DFT results

Calculations on the gas-phase dissociative ionization e⁻ + Ru(C6H6)2 → Ru(C6H6)⁺ + C6H6 + 2 e⁻ with PBE0-D3(BJ)//ωB97X-D3(BJ) (remark: not checked against measurements) yield a thermodynamic threshold energy at 0 K of 8.17 eV.
Calculations on the gas-phase ion-pair formation e⁻ + Rh(OH)3 → Rh(OH)2⁺ + OH⁻ + e⁻ with CCSD(T)//ωB97X-D3(BJ) (remark: not checked against measurements; some of this molecule's thresholds have a large triples correction; a ground state's spin is unsure) yield a thermodynamic threshold energy at 0 K of 10.12 eV.
Calculations on the gas-phase dissociative ionization e⁻ + Ga(CH2SiMe3)Cl2 → GaCl2⁺ + CH2SiMe3 + 2 e⁻ with ωB97M-V//ωB97X-D3(BJ) (remark: not checked against measurements) yield a thermodynamic threshold energy at 0 K of 11.42 eV.
Calculations on dissociative electron capture by Mn(OAc)2 in the gas phase giving Mn(OAc) + OAc⁻ with ωB97M-V//ωB97X-D3(BJ) (remark: not checked against measurements) yield a thermodynamic threshold energy at 0 K of 1.75 eV.